Simulation summary

When interstitial Ag in alpha-quartz SiO2 (P3221) (charge 0, spin 1/2, about C2 symmetry, nucleus: O with 2 Si at 1.61 to 1.71 Å, 2.58 Å from the atom with the most spin, mean of 2 alike) is calculated with PBEsol on HSE06 geometries (remark: this charge is never the stable one), the isotropic ¹⁷O HFCC is -98.6 MHz, the ¹⁷O axial hyperfine parameter b with A∥ = a + 2b is -21.0 MHz, the e²qQ/h for ¹⁷O is -4.62 MHz and the site spin magnetisation (Voronoi-cell integration) is 0.141 electrons.
When a Mn dopant on a Hf site (Mn_Hf) in monoclinic HfO2 (charge 0, spin 3/2, about C1 symmetry, nucleus: O with 1 Mn at 1.86 Å and 2 Hf at 2.08 to 2.09 Å, 1.86 Å from the atom with the most spin) is calculated with r2SCAN on HSE06 geometries (remark: in a test radical the isotropic part was over 25% off the all-electron value), the isotropic ¹⁷O HFCC is -0.50 MHz and the ¹⁷O axial hyperfine parameter b with A∥ = a + 2b is 4.60 MHz.